DFT results

crystal, symmetry, theory, remark, ΔE_mix vs. Immm Sr2ZnO3 and Immm Sr2CdO3 [meV/atom]
Sr4ZnCdO6, "C2/m, No. 12", mBEEF, doubtful: the cell and its end members may not have kept one structure, -1.409